Calculated properties

Y3Sc2AlN6 [P4/mmm] by optB88-vdW -> mean atomic volume 12.8 Å³ per atom